Calculated properties

According to r2SCAN+rVV10, cubic ZnFe$_2$O$_4$ (111) with a tetragonal In (101) overlayer (remark: this method failed a lab check: work of separation) has an interface separation energy of 1.36 J/m2.